Calculated properties

r2SCAN0 run on BiSbGeO5 (Cm), +2.4% strain applied along the [001] axis finished: calculated direct band gap = 4.747 eV, strain-induced change in total energy = 3.138 meV/atom, applied uniaxial stress (σ > 0 for tension) = 2.846 GPa
PBEsol run on NaCd2AlS4 (I-42m) finished: mean atomic volume = 23.6 Å³/atom
HSE06 run on Ag2ZnGeSe4 (I-4) finished: mean atomic volume = 25.1 Å³/atom
HSE06 run on NaMoTl2F6 (Fm-3m) (remark: without LO-TO splitting) finished: highest optical phonon frequency at Γ = 526 cm-1
HSE06 run on MgHgSi2As3P (P1) finished: average electron effective mass = 0.15 m0
LC-ωPBE run on Cu2MnSiSe4 (I-42m) (remark: without LO-TO splitting) finished: highest optical phonon frequency at Γ = 456 cm-1
HSE06 run on TaRh2 (Cmmm) finished: mean atomic volume = 14.7 Å³/atom
rev-vdW-DF2 run on Pt2S2SeTe (P3m1) finished: ΔEf = -0.39 eV atom⁻¹
r2SCAN+rVV10 run on CsClF6 (R-3m), +1% strain applied along the [11-20] axis finished: strain-induced change in total energy = 0.078 meV/atom, applied uniaxial stress (σ > 0 for tension) = 0.147 GPa
PET-OMAD-S (machine-learned potential) run on PtPd2 (I4/mmm) finished: compression modulus = 225 GPa
PBEsol run on SrThCl6 (R-3), sheared by +0.75% between the [11-20] and [0001] axes finished: strain-induced change in total energy = 0.054 meV/atom, τ = 0.072 GPa
rVV10 run on As3PS6 (P21) finished: ΔEf = -0.25 eV atom⁻¹
r2SCAN+D4 run on Na2LaBiS4 (P2/m) finished: calculated Eg = 2.21 eV
r2SCAN run on HgBe4S5 (I-4m2) finished: average electron effective mass = 0.52 m0
Hartree-Fock run on Pb5Se4Te (R3m) finished: mean atomic volume = 40.9 Å³/atom
HSE12s run on rhombohedral BaBiO3 (R-3) finished: calculated direct band gap = 2.131 eV